Simulation summary

Within DFT-r2SCAN, Hf4InSiC2 (space group P-6m2, hexagonal) is found to have an optical dielectric constant (real part, 633 nm) of -1.9 and an imaginary part of the dielectric constant at a wavelength of 633 nm of 20. K4InPu3O12 (space group I4/mmm, tetragonal) was studied in DFT-r2SCAN, where its E_f equals -2.48 eV per atom. Hf4Ta2Ga3C3 (space group C2/c, monoclinic) was studied in DFT-r2SCAN, where its Ta-site V_zz equals 7.44 ×10²¹ V/m², its EFG asymmetry (Ta) equals 0.30, its magnitude of the Ta quadrupole coupling constant equals 571 MHz and its Ta NQR frequency ν_NQR (highest line) equals 121 MHz. Within DFT-r2SCAN, NbVMo2 (space group Pmma, orthorhombic) is found to have an imaginary part of the interband dielectric function at 3 eV of 22 and an imaginary part of the interband dielectric function at 5 eV of 17. NaErSe2 (space group R-3m, rhombohedral) was studied in DFT-r2SCAN, where its mean Bader effective charge Q_B of Na equals 0.86 e, its mean Bader effective charge Q_B of Er equals 1.91 e and its mean Bader effective charge Q_B of Se equals -1.39 e. VO2Te (space group C2/m, monoclinic) was studied in r2SCAN+U+rVV10, where its magnetic moment per atom equals 0.27 μB per atom. Within DFT-r2SCAN, Ca7Ni4Si13 (space group P4/m) is found to have a Ni-site V_zz of -3.53 ×10²¹ V/m², an EFG asymmetry (Ni) of 0.32, a magnitude of the Ni quadrupole coupling constant of 13.8 MHz and a Ni NQR frequency ν_NQR (highest line) of 7.03 MHz. Within DFT-r2SCAN, Y6SbP3S2 (space group C2/m, monoclinic) is found to have an average interband contribution to Im(ε) in the 800–2500 nm range of 2.3. Within DFT-r2SCAN, ordered Ba0.5Sr0.5Ga2 (space group P6/mmm, hexagonal) is found to have an average volume of barium atoms by Bader partitioning of 29.7 Å^3, an average volume of strontium atoms by Bader partitioning of 21.1 Å^3 and an average volume of gallium atoms by Bader partitioning of 28.2 Å^3. Within DFT-r2SCAN, CoRh6Ir (space group P4/mmm, tetragonal) is found to have a plasma frequency of 5.31 eV, a Fermi-surface rms average of v_F of 3.89 ×10⁵ m/s, a figure of merit ρ_0λ of 7.48 ×10⁻¹⁶ Ω m², a lowest plasma frequency ω_p of 5.27 eV, a Drude plasma energy (maximum over directions) of 5.38 eV and a ρλ product along the best axis of 6.75 ×10⁻¹⁶ Ω m². ScZrNiRu (space group F-43m, cubic) was studied in DFT-r2SCAN, where its CIELAB lightness L* equals 73, its CIELAB a* (+ red, − green) equals 1, its color parameter b* equals 3 and its chroma C* equals 3. Cu2Zn (space group Cmcm, orthorhombic) was studied in DFT-r2SCAN, where its bulk modulus equals 144 GPa. Within r2SCAN+rVV10, C12H20Cl2PtS2 (space group P2_1/c, monoclinic) is found to have an E_coh (SOC) of 4.33 eV per atom. Na2PdBr5 (space group Cmcm, orthorhombic) was studied in r2SCAN+rVV10, where its mean Bader effective charge Q_B of Na equals 0.87 e, its mean Bader effective charge Q_B of Pd equals 0.63 e and its mean Bader effective charge Q_B of Br equals -0.47 e. Cu2BeSiSe4 (space group I-42m) was studied in DFT-r2SCAN, where its average electron effective mass equals 0.37 m_0. Within DFT-r2SCAN, Pd2Cu2Sb (space group R-3m, rhombohedral) is found to have an E_f of -0.18 eV per atom. Within DFT-r2SCAN, Ba2MnHfTe5 (space group Cmc21) is found to have an average manganese spin moment with its induced spin polarisation included of 4.92 μ_B. manganese metastannate (space group C2/c, monoclinic) was studied in r2SCAN+U, where its 3d orbital population per Mn atom (occupied states) equals 5.2, its centre of gravity of the occupied Mn 3d states with respect to the top of the valence band equals -2.48 eV, its 5s orbital population per Sn atom (occupied states) equals 0.7, its centre of gravity of the occupied Sn 5s states with respect to the top of the valence band equals -7.37 eV, its 5p orbital population per Sn atom (occupied states) equals 0.9 and its centre of gravity of the occupied Sn 5p states with respect to the top of the valence band equals -4.87 eV. Within DFT-r2SCAN, lead titanate (space group Imma, orthorhombic) is found to have a 6s orbital population per Pb atom (occupied states) of 1.9, a centre of gravity of the occupied Pb 6s states with respect to the top of the valence band of -5.66 eV, a 6p orbital population per Pb atom (occupied states) of 0.8, a centre of gravity of the occupied Pb 6p states with respect to the top of the valence band of -3.71 eV, a 3d orbital population per Ti atom (occupied states) of 1.9 and a centre of gravity of the occupied Ti 3d states with respect to the top of the valence band of -3.76 eV. SrRhCuZn (space group R3m) was studied in DFT-r2SCAN, where its average volume of strontium atoms by Bader partitioning equals 21.1 Å^3, its average volume of rhodium atoms by Bader partitioning equals 25.8 Å^3, its average volume of copper atoms by Bader partitioning equals 18.7 Å^3 and its average volume of zinc atoms by Bader partitioning equals 18.3 Å^3. Li2CaGeBr6 (space group C2/c, monoclinic) was studied in DFT-HSE06, where its computed electronic band gap equals 4.44 eV. LaPd6Au6 (space group Immm, orthorhombic) was studied in DFT-r2SCAN, where its nearest-neighbour Pd–Pd distance equals 2.70 angstrom, its minimum palladium–gold bond distance d_min equals 2.71 angstrom and its minimum lanthanum–gold bond distance d_min equals 3.12 angstrom. cesium hexafluorobismuthate (space group R-3, rhombohedral) was studied in DFT-r2SCAN, where its B/G equals 2.11, its speed of sound (longitudinal) equals 2.14 km s⁻¹, its v_t equals 1.15 km s⁻¹, its Debye-averaged speed of sound equals 1.29 km s⁻¹, its Debye temperature equals 144 K and its minimum lattice thermal conductivity equals 0.35 W m⁻¹ K⁻¹. Within DFT-r2SCAN, In2Ge2O7 (space group Fd-3m) is found to have an average electron effective mass of 0.23 m_0.